{"formula": "MnCo3B2", "sg": "Fmm2", "case": "neutral Co antisite on the B site, calculated in a cell of 36 atoms", "xc": "HSE06", "density of states N(E) averaged over approximately EF ± 0.4 eV [states/eV per atom]": 0.264, "DOS spin polarization near EF [%]": -19.37, "net spin magnetic moment per cell [Bohr magnetons]": 46.06, "largest atomic spin magnetic moment [Bohr magnetons]": 3.282}
{"formula": "Zr3AlC", "sg": "Cmcm", "xc": "TASK", "density of states N(E) averaged over approximately EF ± 0.4 eV [states/eV per atom]": 0.570}
{"formula": "ordered SrZn2In0.5Al1.5", "sg": "P-4m2", "case": "neutral Al antisite on the Zn site (site 1 of 3), calculated in a cell of 30 atoms", "xc": "HSE06", "density of states N(E) averaged over approximately EF ± 0.4 eV [states/eV per atom]": 0.301}
{"formula": "ZnGeAs2", "sg": "P-4m2", "case": "Ga substituting for Ge, 1 in 8", "xc": "PBEsol", "remark": "doubtful", "density of states N(E) averaged over approximately EF ± 0.4 eV [states/eV per atom]": 0.213}
{"formula": "Nb4N5", "sg": "I4/m", "case": "Hf replacing Nb, dopant: Hf, 25%", "xc": "r2SCAN", "density of states N(E) averaged over approximately EF ± 0.4 eV [states/eV per atom]": 0.203}
{"formula": "Ca2RhN2", "sg": "I4/mmm", "case": "neutral Ca antisite on the Rh site, calculated in a cell of 25 atoms", "xc": "PBEsol", "density of states N(E) averaged over approximately EF ± 0.4 eV [states/eV per atom]": 0.596}
{"formula": "Ti3Pd5", "sg": "P4/mmm", "case": "As replacing Ti (next to 10 Pd and 4 Ti), dopant: As, 8.33%", "xc": "r2SCAN", "density of states N(E) averaged over approximately EF ± 0.4 eV [states/eV per atom]": 0.757}
{"formula": "WIr3", "sg": "Pm-3m", "xc": "LDA", "density of states N(E) averaged over approximately EF ± 0.4 eV [states/eV per atom]": 0.773}
{"formula": "Fe2Pt", "sg": "Pnma", "case": "neutral Pt monovacancy, calculated in a cell of 24 atoms", "xc": "HSE06", "density of states N(E) averaged over approximately EF ± 0.4 eV [states/eV per atom]": 0.355, "DOS spin polarization near EF [%]": -33.44, "net spin magnetic moment per cell [Bohr magnetons]": 53.35, "largest atomic spin magnetic moment [Bohr magnetons]": 3.430}
{"formula": "Ir3NiB3", "sg": "R-3", "case": "neutral Ni monovacancy, calculated in a cell of 28 atoms", "xc": "SOGGA", "density of states N(E) averaged over approximately EF ± 0.4 eV [states/eV per atom]": 0.394}
{"formula": "Ca2Nb3O8", "sg": "C2/m", "case": "Ta replacing Nb (site 2 of 2), site fraction 1/6", "xc": "HSE06", "remark": "doubtful: the average over energy may be far from the value at the Fermi level itself, and can even change the other way", "density of states N(E) averaged over approximately EF ± 0.4 eV [states/eV per atom]": 0.014}
{"formula": "Y5CN4", "sg": "R-3m", "case": "neutral C interstitial, calculated in a cell of 30 atoms", "xc": "r2SCAN+SOC", "density of states N(E) averaged over approximately EF ± 0.4 eV [states/eV per atom]": 0.104}